Relaxed structures from a DFT study of ZrCl4 adsorbed on zinc-blende ZnS(110), with one H2S for each top Zn, a third of them split into SH and H

They can include metastable forms and reference structures, such as a clean host or a free molecule. Learned potentials proposed many of the starting structures, and made any amorphous part.

A slab (Cl4H12S36Zn30Zr), relaxed in r2SCAN+rVV10 with the first 24 atoms held:
83
Lattice="11.3905 0 0 0 10.7391 0 0 0 31" pbc="T T F"
S 1.895 3.932 5.009
S 5.694 3.935 5.002
S 9.492 3.94 5
S 1.895 9.301 5.009
S 5.688 9.309 5
S 9.487 9.304 5.002
Zn 0.001 4.998 5.58
Zn 3.793 4.993 5.576
Zn 7.592 4.996 5.572
Zn 3.789 10.368 5.58
Zn 7.589 10.366 5.572
Zn 11.387 10.363 5.576
Zn 5.689 2.686 6.943
Zn 9.492 2.686 6.937
Zn 5.689 8.055 6.937
Zn 9.491 8.056 6.943
Zn 1.89 2.691 6.958
Zn 1.901 8.06 6.958
S 3.791 1.343 7.074
S 7.591 1.341 7.067
S 11.386 1.336 7.069
S -0.001 6.712 7.073
S 3.794 6.706 7.069
S 7.59 6.71 7.067
S 1.894 4.001 8.922
S 5.707 4.006 8.904
S 9.485 3.991 8.925
S 1.879 9.387 8.907
S 5.697 9.373 8.914
S 9.489 9.364 8.922
Zn 11.359 0.001 8.983
Zn 3.796 5.343 8.974
Zn 11.376 5.348 8.982
Zn 7.611 5.37 8.98
Zn 3.801 10.713 8.973
Zn 7.6 10.723 8.978
Zn 5.701 2.59 10.731
Zn 1.886 7.952 10.717
S 3.822 6.723 10.83
S 7.589 6.742 10.845
S 3.783 1.32 10.855
S 7.611 1.306 10.884
S 11.375 1.353 10.859
Zn 1.891 2.707 10.862
Zn 9.471 2.734 10.897
S 11.366 6.675 10.882
Zn 5.697 8.132 10.89
Zn 9.506 8.098 10.883
S 5.643 4.137 12.536
S 1.946 9.465 12.553
Zn 11.331 5.208 12.711
Zn 7.698 5.355 12.675
Zn 7.648 10.575 12.699
Zn 11.29 10.665 12.662
Zn 3.954 0.02 12.787
S 1.875 3.983 12.765
Zn 3.601 5.479 12.768
S 9.435 3.925 12.864
S 5.726 9.332 12.856
S 9.529 9.264 12.865
H 5.567 3.347 13.626
H 1.983 8.69 13.657
H 3.048 2.358 13.903
H 6.909 7.778 14.062
H 8.391 2.258 14.214
H 10.925 7.701 14.235
H 4.231 7.676 14.362
Cl 0.134 1.239 14.601
S 3.762 1.44 14.614
H 6.56 1.657 14.748
S 7.417 6.67 14.689
S 7.812 1.151 14.772
S 3.682 6.516 14.777
S 11.304 6.514 14.778
H 1.255 6.795 14.812
H 1.685 3.807 14.982
H 6.146 6.245 14.965
Cl 2.078 9.33 16.215
S 1.608 3.718 16.354
Zr 1.849 0.92 16.537
H 2.891 4.089 16.518
Cl 0.03 1.036 18.021
Cl 3.573 1.341 18.087
